First-principles data

At the SCAN+rVV10 level, a neutral phosphorus antisite on the arsenic site in Au₂Sr₂PAs (P6̄m2) (pure-element reservoirs, 24-atom supercell) shows a formation energy of 0.0 eV. According to GGA-PBEsol, FeMnTa₂ (Fm3̄m) has a volume of 14 Å³ per atom. According to HISS, cobaltic chloride (C2/m) has a calculated band gap of 4.0 eV. At the r²SCAN level, the (101̄0) facet of SnPdU (P6₃/mmc) (12.8 Å thick layer) shows a work function of 4.7 eV. According to GGA-PBEsol, a neutral barium vacancy in GaAu₂BaSi (P4/nmm) (pure-element reservoirs, 30-atom supercell) has a formation energy of 3.6 eV. According to HSE, RhTa₅ (Cmmm) (remark: doubtful: it includes the strain energy of another functional's geometry) has a formation energy of -0.3 eV per atom. According to r²SCAN, Cd₈S₅SeTe₂ (Pmm2) has a lattice constant a of 4.320 Å, a lattice constant b of 8.643 Å and a lattice constant c of 12.02 Å. According to GGA-PBEsol, Sn₂BeMgP₄ (I4̄) (remark: doubtful) has a mean electronic relative permittivity of 10.68 and a long-wavelength refractive index (mean over directions) of 3.268. According to GGA-PBEsol, RhIrLa₂Mg₄ (Amm2) has a density of states within about 0.4 eV of the Fermi level of 0.640 states/eV per atom. According to GGA-PBEsol, a neutral Fe-on-Mn antisite in ScMnFe4 (F-43m) (24-atom cell, from the pure elements) has a formation energy of -0.2 eV. According to GGA-PBEsol, the (100) facet of AgNa₂AsS₄ (I4̄) (7.0 Å thick layer) has a calculated band gap of 1.7 eV. At the DFT-LDA level, Ta substituting for Fe (site 2 of 2) in FeSi2 (Cmce) (1 in 16) (remark: doubtful: the moment doesn't fit the electron count, so bands are partly filled on this k-mesh) shows a net spin moment of the cell of 0.842 μB and a largest spin moment on one atom of 0.284 μB. According to MACE-MPA-0+D3(BJ) (machine-learned potential), Ti₂Zr₃S₁₀ (C2/m) (remark: without LO-TO splitting) has a highest zone-center phonon frequency of 348 cm⁻¹. At the r²SCAN level, a (110)-oriented slab of Ca₃Sr₄ (~10 Å slab cut parallel to the {110} planes of the cubic parent structure) shows a calculated band gap of 0.0 eV. According to r2SCANh, a tellurium dopant on a sulfur site in BaLi₂SiSSe₃ (Cm) (1 of 8 replaced) (remark: doubtful: the cell isn't fully relaxed) has a calculated widest gap near the Fermi level of 2.988 eV and a calculated gap between filled and empty levels of 2.988 eV. At the rVV10 level, a two-dimensional crystal of TiHf₃Se₈ (P2/m) (1L nanosheet) shows a cleavage energy of 0.4 J/m². At the GGA-PBEsol level, the (112̄0) facet of NiCo₂Ru₃ (P3m1) (3.9 Å thick layer) shows a net magnetic moment of 0.7 μB per atom. According to GGA-PBEsol, Pd₃Se (Cmcm) has a lowest optical phonon at the zone centre (negative if imaginary) of 49.65 cm⁻¹. According to GGA-PBEsol, a (110)-oriented slab of Pt₂Hf₃Sc (ca. 8 Å thick, in the ordered crystal's own setting, outermost Sc sites occupied by Y) has a work function of 3.2 eV. According to HSE, Zn₄MgSe₅ (I4̄) has a calculated smallest direct gap of 2.579 eV. According to r2SCAN+D3(BJ)-ATM, WSrBa₂O₆ (C2/m) has a volume of 16 Å³ per atom. According to r²SCAN, Pt₈Sr₂SbP₁₁ (P1) has a calculated band gap of 0.4 eV. At the r²SCAN level, the (100) surface of Pd8SbSe2 (C2/m) (7.0 Å film) shows a surface energy of 0.6 J/m². According to HSEsol, the (111) facet of Ga₂Sc₆N (Fm3̄m) (5.0 Å thick layer) has a calculated band gap of 0.0 eV.